MACE-MPA-0 (machine-learned potential) gives HfZrTi₂Si₂Ge₂ (#6) (-2% (100) biaxial strain) a V/N of 16.3 Å³ per atom.
PW91 gives wurtzite MgSe (P63mc) a V/N of 27.4 Å³ per atom.
GGA-PBE predicts that MoTi₂Si₆ (#164) (pressure: 5 GPa) has a V/N of 15.3 Å³ per atom.
GGA-PBEsol gives Zn4SeSTe2 (P2/m) a V/N of 19.8 Å³ per atom.
LDA gives CdHgTe₂ (#123) (uniaxially strained by -0.75% along [001]) a V/N of 26.3 Å³ per atom.
GGA-PBEsol gives Sn2GeC (P3m1) a V/N of 21.7 Å³ per atom.
EAM (force field) gives TiAl (#187) (-1.6% (11-20) biaxial strain) a V/N of 17.3 Å³ per atom.
PW91 predicts that TiWSi₄ (#22) has a V/N of 14.0 Å³ per atom.
GGA-PBEsol gives C15 YAl₂ a V/N of 19.8 Å³ per atom.
GGA-PBEsol gives Ta₂NbN₃ (#25) a V/N of 11.2 Å³ per atom.
r²SCAN gives RuCo2NiSi8 (P4/mmm) a V/N of 13.2 Å³ per atom.
LDA gives Zn2SeTe (P3m1) a V/N of 24.6 Å³ per atom.